{"formula": "magnesium platinum palladium germanide (Mg4PtPdGe2)", "sg": "P-6m2", "case": "(11-20) face, 4.4 Å thick layer", "xc": "MS-B86bl", "DOS near EF (about ±0.2 eV) [states/eV per atom]": 0.431}
{"formula": "Co5Ni4Cu3 intermetallic", "sg": "Cm", "xc": "BEEF-vdW", "remark": "doubtful: it includes the strain energy of another functional's geometry", "formation enthalpy [eV per atom]": 0.1}
{"formula": "Sr2TeSeV4O16", "sg": "C2/m", "xc": "DFT (PBEsol)", "median energy of optical excitations [eV]": 5.517}
{"formula": "Ba3HfTiMnO9", "sg": "P3m1", "xc": "HSE06 hybrid DFT", "remark": "doubtful: it includes the strain energy of another functional's geometry", "energy relative to the composition-weighted average of Ba3Hf2MnO9 and Ba3Ti2MnO9 in their P-3m1 forms [meV atom⁻¹]": -0.062}